{"compound": "β-Ti3Au", "space_group": "Pm-3n", "method": "revTPSS", "calculated electronic band gap [eV]": 0.00, "experiment": "band gap = 0 eV (A15, a metal, no gap)"}
{"compound": "CO4Si", "space_group": "I4_1md", "system": "[110] axis strained uniaxially by -1.2%", "method": "PBEsol", "directional harmonic mean hole mass ⟨1/mh*⟩⁻¹ [m0]": 1.997, "energy difference ΔE with respect to the unstrained lattice [meV atom⁻¹]": 0.440, "uniaxial normal stress (compression negative) [GPa]": -1.064}
{"compound": "LiBeAs", "space_group": "P4/nmm", "method": "WC", "directional harmonic mean hole mass ⟨1/mh*⟩⁻¹ [m0]": 0.281}
{"compound": "O5V2", "space_group": "C2/m", "method": "PBEsol", "remark": "doubtful", "E_form [eV/atom]": -2.34, "experiment": "O5V2 (orthorhombic, Pmmn): formation enthalpy = -1551 kJ/mol (298 K)"}
{"compound": "WS2", "space_group": "P63/mmc", "system": "+1.2% biaxial strain in the (0001) plane", "method": "optB88-vdW", "softest optical mode frequency at q = 0 (negative if unstable) [1/cm]": 26.35}
{"compound": "Ga4In3P7", "space_group": "R3m", "method": "TPSS", "remark": "doubtful: it includes the strain energy of another functional's geometry", "E_form [eV/atom]": -0.28}
{"compound": "HfO9Pb3Ti2", "space_group": "P-3m1", "method": "HSE06", "calculated electronic band gap [eV]": 3.35}
{"compound": "LiO15V6", "space_group": "Cm", "method": "PBE+U", "V/N [Å3/atom]": 12.8}